crystal  symmetry  functional  result
kyawthuite (BiSbO$_{4}$)  -  r²SCAN+rVV10  mass density 8.48 g/cc; decomposition energy (negative if stable) -81 meV per atom; E$_{coh}$ 4.38 eV atom⁻¹
La$_{3}$Cu$_{28}$GeO$_{48}$  No. 8  r²SCAN+U  mass density 6.49 g/cc; decomposition energy (negative if stable) 147 meV per atom
YAgSi  P-62m  r2SCAN  mass density 6.23 g/cc; decomposition energy (negative if stable) -41 meV per atom; E$_{coh}$ 4.53 eV atom⁻¹; total density of states (TDOS) at E$_{F}$ 0.13 per eV per atom
TlBi$_{3}$O$_{4}$Cl$_{2}$  No. 38  r²SCAN+rVV10  mass density 8.21 g/cc; decomposition energy (negative if stable) 0 meV per atom; E$_{coh}$ 3.78 eV atom⁻¹